Simulation summary

* bare Ru(0001), band of the rock of CH3 bonded to N (mixed with the Hf-N stretch of N bonded to two C and Hf; skeletal bend at N bonded to two C and two Ru; the 4th highest in wavenumber of 4 such; 2 modes per cell) at the reacting site after the step Hf(NMe2)4 → Hf(NMe2)3* + NMe2*, 1.0 nm² cell: r2SCAN+rVV10 (remark: such values missed their lab check in r2SCAN+rVV10; the product may have lower forms) harmonic wavenumber (intensity-weighted mean) 520 cm-1, harmonic wavenumber with D in place of H 450 cm-1
* atomic chlorine (one atom) on free-standing pristine ML 1H-WSe2, in the landing configuration: HSE06-D3(BJ) on r2SCAN+rVV10 geometries net spin moment 1 μB, calculated gap between the filled and empty levels at Γ (in a periodic sheet of 81 atoms) 0.88 eV
* monoclinic hafnium oxide in P21/c, Ba–Cu complex (Ba_Hf–Cu_i), energetically preferred configuration in each charge state: DFT (r2SCAN) (remark: not checked against measurements) transition level above valence band (0/-1) 2.09 eV, pressure coefficient of the transition level's height above the valence band (0/-1) -24 meV/GPa, pressure coefficient of the transition level's depth below the conduction band (0/-1) 30 meV/GPa
* chlorinated α-Al2O3(0001), with 5.1 terminal Cl and 5.1 bridging OH per nm², reaction O-H* + Zr(NMe2)4 → O-Zr(NMe2)3* + HNMe2 (first ligand exchange), 1.37 nm² supercell: transition-state theory on HSE06-D3(BJ)//r2SCAN+rVV10 (remark: r2SCAN+rVV10 missed its lab check on barriers; a higher saddle may lie on the way; a lower path may exist) log10 of the rate constant of crossing the barrier in s⁻¹ (from an intermediate, 100 °C) -35.9, log10 of the rate constant of crossing the barrier in s⁻¹ (from an intermediate, 200 °C) -25.6, log10 of the rate constant of crossing the barrier in s⁻¹ (from an intermediate, 300 °C) -18.8, log10 of the rate constant of crossing the barrier in s⁻¹ (from an intermediate, 400 °C) -14.1
* reaction Al(Me-amd)(CH3)* → Al(CH3)* + Me-amd* on Al/Cu-terminated η2-CuAl(001) (axes b < c < a), Me-amd: N,N'-dimethylacetamidinate: r2SCAN+rVV10//rev-vdW-DF2 (remark: the same calculation in rev-vdW-DF2 missed its lab check; the saddle has no imaginary mode on a rigid slab) activation barrier from the adsorbed reactant 1.12 eV
* adsorbed CH2CHCH2 on the Si-terminated (111) surface of NiSi2 at a preadsorbed Si coverage of 2.6 atoms nm⁻², supercell area of 1.15 nm²: rev-vdW-DF2 shortest bond from adsorbate C to surface Si 1.93 Å, longest C-H bond length within the adsorbate 1.11 Å, longest C-C bond length within the adsorbate 1.57 Å
* Ga on Hf's site near the interface of amorphous HfO2 on amorphous In3GaZn2O8, 1.9 Å into the amorphous HfO2 from interface 1, at a site bonded to 8 O: HISS (remark: one site in one model; a metastable level in HSE06; the same calculation in HSE06 missed its lab check) transition level above valence band of amorphous In3GaZn2O8 (0/-1) 1.24 eV
* BiSbTe3 in P2/m, Zr on Sb's site, an ordered alloy: DD-RSH-CAM (remark: a further charge may be stable; this method missed its lab check) highest stable charge 1 e, lowest stable charge 0.00 e